DFT results

cubic perovskite lithium metatantalate by HSE06 hybrid DFT (remark: doubtful) → average electron effective mass 0.41 m_e
LuGaCl6 (lutetium gallium chloride) (C2, No. 5) by r2SCAN meta-GGA → average electron effective mass 1.08 m_e
C14H12N2O4 (P-1, No. 2), under 1.5 GPa by HSE06+D3(BJ) (remark: doubtful: the cell's symmetry or starting geometry may have kept it from a lower structure) → average electron effective mass 2.19 m_e
C7H3ClN2O2 (P-1, No. 2), under 6 GPa by DFT-LDA → average electron effective mass 3.59 m_e
ScAsO3 (R3m) by r2SCAN+D3(BJ) → average electron effective mass 1.11 m_e
C10H24Cu2N4O8 (P-1, No. 2) by TPSS (remark: not the ground state; doubtful) → average electron effective mass 3.95 m_e
B5PAs3Sb (R3m), +0.5% biaxial strain in the (0001) plane by r2SCAN+D3(BJ) → average electron effective mass 0.31 m_e
ordered Mg0.5Zn0.5O (I-42d, No. 122) by r2SCAN-L → average electron effective mass 0.30 m_e
C6H18Si2Se (C2/c, No. 15) by SG4 → average electron effective mass 0.52 m_e
Cs2SeS2 (Cmc21), -3% uniaxial strain along [001], other dimensions held by r2SCAN meta-GGA → average electron effective mass 0.60 m_e
tricalcium diarsenide (P63/mmc, No. 194) by DFT-LDA → average electron effective mass 0.21 m_e
common salt (R3m, No. 160), under biaxial strain of +3% in the (11-20) plane by DFT (PBEsol) → average electron effective mass 0.48 m_e
MgSn2ZnTe4 (magnesium tin zinc telluride) (Pmm2, No. 25) by r2SCAN meta-GGA → average electron effective mass 0.29 m_e
PbGe2Se2Te (P3m1) by SCAN → average electron effective mass 0.22 m_e
C7H8S (P21, No. 4), +3.6% biaxial strain in (010), no Poisson relaxation by rVV10 → average electron effective mass 1.46 m_e
Rb2GeClBr5 (I4mm, No. 107), under biaxial strain of +0.8% in the (001) plane by HSE06 hybrid DFT → average electron effective mass 0.45 m_e